Formula	Space group	Case	Functional	Remark	Result	expt.
Ta₄Cr₃	Cmmm	-	r2SCAN	-	electronic density of states near the Fermi level (within about 0.4 eV) 0.762 states/eV per atom	-
Ti₂TaGe	P4/mmm	indium incorporated on the germanium sublattice, 1 of 8 replaced	PBEsol	-	electronic density of states near the Fermi level (within about 0.4 eV) 0.850 states/eV per atom	-
Ag₄CdGe₂S₇	Cc	-	HSE06	-	computed max. energy gap near EF 1.865 eV; computed E_gap (HOMO-LUMO) 1.865 eV	-
Y₂Ir₃NiAl₄	P4̄m2	neutral nickel antisite on the yttrium site, 30-atom cell, μi = μi(pure element)	r2SCAN	-	formation energy E_f 3.86 eV	-
PdSe2	Pa-3	Cr substituting for Pd, 1 in 8	PBEsol	-	substitution energy -0.35 eV	-
BaZn₂AlGa₄	Immm	-	PET-MAD-S 1.6 (machine-learned potential)	-	Debye temperature ΘD from the average sound velocity 264.8 K	-
(101̄0)-oriented TaW₄Mo surface	P3̄m1	film 11.7 angstroms in thickness	HSE06	doubtful: it includes the strain energy of another functional's geometry	γ_surf 3.91 J/m^2	-
(010)-oriented In₃Ga₂As₃Sb₂ surface	Imm2	film 6.5 angstroms in thickness	HSE06	-	computed electronic band gap 0.24 eV	-
(112̄0)-oriented HfPo surface	P6₃/mmc	film 5.6 angstroms in thickness	r2SCAN	-	γ_surf 0.61 J/m^2	-
La₂YLuO₆	R3	-	OFR2	-	cell volume per atom 15.4 Å³/atom	-
L10 VRh	-	zirconium incorporated on the vanadium sublattice, 1 of 16 replaced	r2SCAN	-	substitution energy -0.46 eV	-
Nb₃B₂	P4/mbm	bromine incorporated on the boron sublattice, 1 of 12 replaced	BLYP	-	electronic density of states near the Fermi level (within about 0.4 eV) 0.347 states/eV per atom	-
(112̄0)-oriented SrUO₄ surface	R3̄m	film 5.8 angstroms in thickness	PBEsol	-	E_vac − E_VBM 4.70 eV	-
ZnO	I4cm	(110) surface, 9.0 Å film	LDA	-	E_vac − E_VBM 6.30 eV	ZnO (P63mc): ionisation energy 7.82 eV (photoemission threshold)
K₂SBrCl₅	I4mm	-	PBEsol+D3(BJ)	-	hole effective mass mh* harmonically averaged over directions 1.400 m₀; mixing enthalpy with respect to Fm3̄m K₂SCl₆ and Fm3̄m K₂SBr₆ 4.918 meV per atom	-
Cd₃Zn₅S₅Se₃	Pm	phosphorus incorporated on the selenium sublattice (next to 3 Cd and 1 Zn), 1 of 6 replaced	r2SCAN	-	substitution energy 1.99 eV	-